DFT results

When Cr₃Ni (space group Pm3̄n, cubic) is calculated with r²SCAN, the energy of formation is 0.13 eV/atom. When HfZrCN (space group R3m) is calculated with r²SCAN, the width of hyperbolic range is 0.00 eV and the mean interband ε2 from 800 to 2500 nm is 2.5. We ran HSE06 on SrZnAs₂O₇ (space group P2₁/c, monoclinic) and found that its computed least direct gap is 5.11 eV and its computed band gap with spin-orbit coupling is 5.11 eV. When BiTaTe₂ (space group P1, triclinic) is calculated with r2SCAN+rVV10, the electrons per atom (filled shells, Bi 6s) is 1.9, the band centre from the Fermi level (filled shells, Bi 6s) is -10.93 eV, the electrons per atom (filled shells, Bi 6p) is 2.9, the band centre from the Fermi level (filled shells, Bi 6p) is -2.65 eV, the electrons per atom (filled shells, Ta 5d) is 4.2 and the band centre from the Fermi level (filled shells, Ta 5d) is -2.59 eV. We ran r²SCAN on Ca3Ga4Al4 (space group Immm) and found that its mean Bader charge (Ca) is 1.33 e, its mean Bader charge (Ga) is -1.62 e and its mean Bader charge (Al) is 0.62 e. When Na₃CePu₂S₆ (space group C2/m, monoclinic) is calculated with r²SCAN, the energy above hull is 0.0 meV/atom, the cohesive energy is 4.61 eV/atom, the density is 5.08 g/cm³ and the formation energy with spin-orbit coupling is -1.978 eV/atom. When Gd₂PbAt₂ (space group P3̄m1, trigonal) is calculated with HSE06, the computed least direct gap is 0.83 eV. We ran r²SCAN on MgRh₂P₂ (space group I4/mmm, tetragonal) and found that its volume is 14.8 Å³/atom.